With LDA, we obtain for Ba substituting for Ca (next to 4 As and 6 Pt) in CaPtAs (Pmc21) (1 in 8) (remark: doubtful: it includes the strain energy of another functional's geometry) a ΔE_sub of 0.62 eV.
Calculations on the Nb_{Mo} defect in hexagonal Mo1 Te6 W2 (No. 187) (1/4 substitution) with MACE-MPA-0 (machine-learned potential) (remark: doubtful: it includes the strain energy of another functional's geometry) yield a ΔE_sub of -0.26 eV.
Calculations on Nb substituting for In in InN (F-43m) (1 in 16) with PBEsol yield a ΔE_sub of -1.56 eV.
Calculations on the O_{N} defect (site 5 of 6) in monoclinic Mo7 N8 Ta1 (No. 8) (1/16 substitution) with PBEsol yield a ΔE_sub of -1.12 eV.
Calculations on the As_{Si} defect in trigonal Ga2 La1 Si2 (No. 164) (1/18 substitution) with PET-MAD-S 1.6 (machine-learned potential) yield a ΔE_sub of -0.78 eV.
Calculations on Se substituting for S (site 1 of 2) in ZrS2 (P63mc) (1 in 16) with HSE06+D3(BJ) yield a ΔE_sub of 0.51 eV.
With SevenNet-l3i5 (machine-learned potential), we obtain for the Sc_{Al} defect (6-fold site) in δ-Al₃Ni₂ (1/18 substitution) a ΔE_sub of 0.64 eV.
Calculations on In substituting for Ga in LaRh2GaGe (I4mm) (1 in 5) with r²SCAN yield a ΔE_sub of 0.89 eV.
With r²SCAN, we obtain for the Pt_{Zn} defect in kesterite Cu₂ZnGeTe₄ (1/4 substitution) a ΔE_sub of 1.06 eV.
With MACE-MPA-0 (machine-learned potential), we obtain for the Sn_{Al} defect (4-fold site) in hexagonal Al5 Ba5 In1 (No. 187) (1/15 substitution) a ΔE_sub of -0.45 eV.
With r²SCAN+D3(BJ), we obtain for the Zr_{Nb} defect (site 2 of 2) in trigonal Nb2 Pt1 S8 Ti1 (No. 156) (1/8 substitution) a ΔE_sub of -1.57 eV.
With PBEsol, we obtain for the Bi_{Nb} defect (site 5 of 5) in monoclinic C1 Cr1 N5 Nb5 (No. 6) (1/10 substitution) (remark: not the ground state) a ΔE_sub of 6.39 eV.
With SG4, we obtain for the Sn_{In} defect (site 1 of 5) in triclinic Al1 In5 P4 Sb2 (No. 1) (1/20 substitution) (remark: doubtful: it includes the strain energy of another functional's geometry) a ΔE_sub of 0.41 eV.
With r²SCAN, we obtain for the Y_{La} defect (4-fold site) in orthorhombic La5 Ru2 Sn1 (No. 69) (1/20 substitution) (remark: doubtful: it includes the strain energy of another functional's geometry) a ΔE_sub of 0.01 eV.
With PBEsol, we obtain for the Hg_{Al} defect in tetragonal Al2 Co3 Mn1 (No. 123) (1/8 substitution) a ΔE_sub of 2.69 eV.
Calculations on the Ge_{Ga} defect in MAX-phase Ti₂GaN (1/8 substitution) with r²SCAN yield a ΔE_sub of 0.01 eV.
Calculations on the N_{Te} defect (12-fold site) in rhombohedral Pd20 Te7 (No. 148) (1/7 substitution) with HSE06 yield a ΔE_sub of 5.80 eV.
Calculations on Zn substituting for Mg in Mg2Hf2Ti (I4/mmm) (1 in 10) with LDA (remark: doubtful: it includes the strain energy of another functional's geometry) yield a ΔE_sub of -0.10 eV.
Calculations on the O_{N} defect (next to 6 Sc) in rhombohedral Al1 N7 Sc6 (No. 148) (1/14 substitution) with HSE06 (remark: doubtful: it includes the strain energy of another functional's geometry) yield a ΔE_sub of -2.67 eV.
With PET-OMAD-S (machine-learned potential), we obtain for the Sn_{Ti} defect in hexagonal titanium(II) sulfide (No. 194) (1/18 substitution) a ΔE_sub of 4.55 eV.
Calculations on the Sr_{K} defect in monoclinic sodium potassium niobate (No. 6) (1/4 substitution) with rMS-RPBEl (remark: doubtful: it includes the strain energy of another functional's geometry) yield a ΔE_sub of -1.87 eV.
With PBEsol, we obtain for the B_{C} defect (site 3 of 3) in rhombohedral C6 Nb5 Ta1 (No. 155) (1/12 substitution) a ΔE_sub of 0.54 eV.
Calculations on Co substituting for Pd in L12 PdCu3 (Pm-3m) (1 in 8) with HSE06 (remark: doubtful: it includes the strain energy of another functional's geometry) yield a ΔE_sub of 0.65 eV.
With r²SCAN, we obtain for N substituting for B in ThRh2B2C (I4/mmm) (1 in 10) a ΔE_sub of 2.61 eV.
With r²SCAN, we obtain for the Pb_{Al} defect in rhombohedral Al2 Ni1 Sr1 (No. 166) (1/16 substitution) a ΔE_sub of 0.24 eV.
With PBEsol, we obtain for the Ti_{Y} defect in cubic O1 Sc6 Y2 (No. 225) (1/8 substitution) a ΔE_sub of 0.22 eV.
With r²SCAN, we obtain for the Ge_{Ti} defect in hexagonal titanium diboride (1/8 substitution) a ΔE_sub of 7.62 eV.
With PBEsol, we obtain for the Y_{In} defect in B1 indium(III) phosphide (1/16 substitution) (remark: doubtful) a ΔE_sub of -2.66 eV.
Calculations on As substituting for Sn in La9AlSn2 (P4/mmm) (1 in 4) with r²SCAN yield a ΔE_sub of -0.35 eV.
Calculations on the Nb_{V} defect in tetragonal Cr3 V1 (No. 123) (1/8 substitution) with HSE06 yield a ΔE_sub of 0.95 eV.
Calculations on the Pt_{Si} defect in monoclinic silicon(IV) sulfide (No. 14) (1/12 substitution) with HSE06+D3(BJ) (remark: doubtful: it includes the strain energy of another functional's geometry) yield a ΔE_sub of 3.80 eV.
With PET-OMat-S (machine-learned potential), we obtain for Ni substituting for Cu in Au5CuBi (P4/mmm) (1 in 4) a ΔE_sub of 0.46 eV.